Calculated properties

crystal & space group & case & method & remark & result \\
\hline
Mo$_2$CrPtN & P4/mmm, No. 123 & neutral Mo on the Pt site, 30-atom cell, from the pure elements & DFT (r2SCAN) & doubtful & defect formation energy 0.9 eV \\
TiHfTaSe$_6$ & P1, No. 1 & neutral missing Se atom (next to 2 Hf and 1 Ta), 36-atom cell & r2SCAN+D3(BJ) & - & mean outward shift of the defect site's first shell of neighbours 0.330 Å; largest shift of a host atom 0.391 Å \\
ScCoFeGe$_2$ & I$\bar{4}$m2, No. 119 & - & DFT-LDA & - & calculated band gap 0.0 eV \\
Ta$_8$PdPt & P$\bar{1}$, No. 2 & - & DFT (PBEsol) & - & density of states within about 0.4 eV of the Fermi level 0.809 states/eV per atom; shear modulus (Hill average) 74.98 GPa; Young's modulus (Hill average) 202.1 GPa; highest zone-centre vibration of the computed cell 190.1 cm⁻¹; energy of mixing from Ta4Pt and Ta4Pd in the I4/m structure -1.756 meV/atom; Poisson's ratio (Hill average) 0.348 \\